First-principles data

We ran r2SCAN on the (100) surface of Y4Ga2O (I4/mmm) (9.0 Å film) (remark: doubtful: the cells may differ in a second way, such as a distortion that only some of them made, so their differences needn't come from the stated change) and found that its surface energy γ is 1.14 J m⁻².